{"compound": "bare Ir(111)", "system": "surface Ir atom (bonded to 9 Ir, and to F of the adsorbate; 0.1 Å above the adsorbate-free surface's top heavy atom) beside adsorbed atomic F, coverage 0.98 per nm²", "method": "r²SCAN+rVV10", "shortest Ir–Ir bond [Å]": 2.69, "Ir-Ir bond length (max) [Å]": 2.74, "Ir–F bond length to the adsorbate [Å]": 1.94}